DFT results

amorphous Ti72Ta28 oxide | r2SCAN+rVV10 (remark: a learned potential made the glass) | density: 5.27 g/cm³
a-Si0.81Ca0.19O1.45N0.24 | r2SCAN+rVV10 (remark: a learned potential made the glass) | density: 2.57 g/cm³
a-Ti67N17Zn16 | r²SCAN (remark: a learned potential made the glass) | density: 5.145 g/cm³ | mean coordination: 11.356 | mean bond length: 2.738 Å | formation energy: -0.612 eV/atom
amorphous ZnO-doped In2O3 (21.4 mol% ZnO) | r2SCAN+rVV10 (remark: a learned potential made the glass) | density: 6.82 g/cm³